compound	symmetry	case	functional	computed energy band gap [eV]
ZnCdCl4	P2221	-	PBEsol	3.5
Al6PAs5	No. 115	-	evGW0@r2SCAN	2.0
Ti4MoCo3	P4/mmm	-	r2SCAN+rVV10	0.0
Cu2CdIn2Se3S2	Cm	-	HISS	1.5
Ir3Zn	No. 187	lattice parameters set to Co3Zn values	HSE12	0.0
PbSiO4	No. 20	-	M06-2X	6.0
Hf2Pt3	No. 139	-	LDA	0.0
Mg2Hf3ZrIn6	No. 107	-	PBEsol	0.0